non-crystalline In-Zn oxide of metal composition In:Zn = 5:1, In atom (bonded to 6 O; 2.99 Å from the defect) at an O vacancy holding one H (charge -1; as H on metal; the missing O was bonded to 4 In; nearest metals In at 1.7 Å, In at 2.4 Å, In at 2.4 Å, In at 2.8 Å and Zn at 3.4 Å)
functional: LAK on r2SCAN geometries
remark: such values missed their lab check, which had only other elements; a learned potential made the glass; metals trap two of the electrons, and in HSE06 such forms are almost never as stable as charge +1
¹¹⁵In C_Q: 168 MHz

non-crystalline In-Ga oxide of metal composition In:Ga = 3:1, In atom (bonded to 5 O; 2.90 Å from the defect) at interstitial H (charge +1; as a hydroxyl; nearest metals In at 2.4 Å, In at 2.4 Å, In at 2.8 Å, In at 2.9 Å and In at 2.9 Å)
functional: r²SCAN
remark: such values missed their lab check, which had only other elements; a learned potential made the glass
¹¹⁵In C_Q: -97 MHz
η_Q: 0.81

a-InGaZnO (In:Ga:Zn = 3:2:1), In atom (bonded to 5 O; to 6 O without the defect; 2.24 Å from the defect) at an O vacancy (charge +2; the missing O was bonded to 4 In; nearest metals In at 2.2 Å, In at 2.4 Å, In at 2.5 Å, In at 2.5 Å and In at 3.0 Å)
functional: LAK on r2SCAN geometries
remark: such values missed their lab check, which had only other elements; a learned potential made the glass
¹¹⁵In C_Q: 255 MHz

amorphous In-Zn oxide (In:Zn = 2:1), In atom (bonded to 5 O; to 4 O without the defect; 2.71 Å from the defect) at interstitial H (charge -1; as a hydroxyl; nearest metals In at 2.4 Å, In at 2.5 Å, Zn at 2.6 Å, In at 2.7 Å and In at 2.8 Å)
functional: r²SCAN
remark: such values missed their lab check, which had only other elements; a learned potential made the glass; it may ionize in a larger cell; metals trap two of the electrons, and in HSE06 such forms are almost never as stable as charge +1; includes a lasting rearrangement of the glass
¹¹⁵In C_Q: 197 MHz
η_Q: 0.27

a-InGaZnO (In:Ga:Zn = 2:3:1), In atom (bonded to 6 O; 3.57 Å from the defect) at an O vacancy (charge +2; the missing O was bonded to 1 In and 2 Ga; nearest metals Ga at 1.9 Å, In at 2.0 Å, Ga at 2.2 Å, In at 2.9 Å and Ga at 3.6 Å)
functional: r²SCAN
remark: such values missed their lab check, which had only other elements; a learned potential made the glass; includes a lasting rearrangement of the glass
¹¹⁵In C_Q: 44 MHz
η_Q: 0.58

amorphous In-Zn oxide (In:Zn = 1:2), In atom (bonded to 5 O; to 6 O without the defect; 2.39 Å from the defect) at an O vacancy (charge +2; the missing O was bonded to 2 In and 2 Zn; nearest metals Zn at 2.1 Å, Zn at 2.3 Å, In at 2.4 Å, In at 2.4 Å and Zn at 2.8 Å)
functional: HSE06 on r2SCAN geometries
remark: such values missed their lab check, which had only other elements; a learned potential made the glass; includes a lasting rearrangement of the glass
¹¹⁵In C_Q: 292 MHz

amorphous In-Ga oxide (In:Ga = 1:2), In atom (bonded to 6 O; 3.99 Å from the defect) at interstitial H (charge +1; as a hydroxyl; nearest metals Ga at 2.2 Å, Ga at 2.4 Å, Ga at 2.7 Å, Ga at 2.7 Å and Ga at 2.8 Å)
functional: r²SCAN
remark: such values missed their lab check, which had only other elements; a learned potential made the glass; includes a lasting rearrangement of the glass
¹¹⁵In C_Q: -272 MHz
η_Q: 0.62

non-crystalline In-Zn oxide of metal composition In:Zn = 1:1, In atom (bonded to 5 O; 3.68 Å from the defect) at an O vacancy holding two H (charge 0; as two H on metals; the missing O was bonded to 2 In and 2 Zn; nearest metals Zn at 2.0 Å, In at 2.1 Å, Zn at 2.5 Å, In at 2.7 Å and In at 3.4 Å)
functional: LAK on r2SCAN geometries
remark: such values missed their lab check, which had only other elements; a learned potential made the glass; the structure isn't a minimum in HSE06
¹¹⁵In C_Q: 126 MHz